Simulation summary

Calculations on InY8Se4 (space group No. 87) with r2SCAN+rVV10 yield an Y 4d electron count per atom (filled states) of 2.1, an E_F-referenced center of mass of the occupied Y 4d partial DOS of -2.02 eV, an In 5s electron count per atom (filled states) of 1.2, an E_F-referenced center of mass of the occupied In 5s partial DOS of -5.64 eV, an In 5p electron count per atom (filled states) of 2.6 and an E_F-referenced center of mass of the occupied In 5p partial DOS of -1.75 eV.

Calculations on Y2Pd4InGe3 (space group P-4m2) with r²SCAN yield an Y 4d electron count per atom (filled states) of 1.9, an E_F-referenced center of mass of the occupied Y 4d partial DOS of -2.37 eV, a Pd 4d electron count per atom (filled states) of 9.3, an E_F-referenced center of mass of the occupied Pd 4d partial DOS of -3.65 eV, an In 5s electron count per atom (filled states) of 1.1 and an E_F-referenced center of mass of the occupied In 5s partial DOS of -6.18 eV.

With r²SCAN, we obtain for Al4IrNiY2 (space group No. 38) an Al 3p electron count per atom (filled states) of 2.3 and an E_F-referenced center of mass of the occupied Al 3p partial DOS of -2.94 eV.

Calculations on TiSrGe3 (space group No. 194) with r²SCAN yield a Ti 3d electron count per atom (filled states) of 2.9, an E_F-referenced center of mass of the occupied Ti 3d partial DOS of -1.23 eV, a Ge 4s electron count per atom (filled states) of 1.5, an E_F-referenced center of mass of the occupied Ge 4s partial DOS of -8.10 eV, a Ge 4p electron count per atom (filled states) of 3.1 and an E_F-referenced center of mass of the occupied Ge 4p partial DOS of -2.21 eV.